Simulation summary

crystal & functional & remark & mean Z*_Al [e] & mean Z*_In [e] & mean Z*_O [e] & mean Z*_Sn [e] \\
\hline
a-SnO$_{2}$-In$_{2}$O$_{3}$-Al$_{2}$O$_{3}$ (molar ratio 76.5:16.7:6.8) & r2SCAN+rVV10 & a learned potential made the glass & 2.98 & 3.35 & -2.07 & 4.05 \\